First-principles data

At the optB86b-vdW on r²SCAN geometries level, Rh impurity in C1 Ti1 (Fm-3m, no. 225) (rich limits from the elemental reference phases or the onset of spontaneous vacancy formation, neglecting secondary compound phases) (remark: the same calculation in r2SCAN missed its lab check; this route is in doubt) shows an equilibrium activation energy Q for diffusion via Ti vacancies in the Ti-rich limit, measured from its lowest-energy site of 9.50 eV and an equilibrium activation energy for diffusion by the Ti vacancy mechanism, relative to its most stable site (C-rich limit) of 8.64 eV.
At the DFT (r2SCAN) level, W impurity in Si1 Ti1 (Pnma, no. 62) (rich limits from the elemental reference phases or the onset of spontaneous vacancy formation, neglecting secondary compound phases) (remark: this method missed its lab check) shows an equilibrium activation energy Q for diffusion via Ti vacancies in the Ti-rich limit, measured from its lowest-energy site of 7.26 eV and an equilibrium activation energy for diffusion by the Ti vacancy mechanism, relative to its most stable site (Si-rich limit) of 5.65 eV.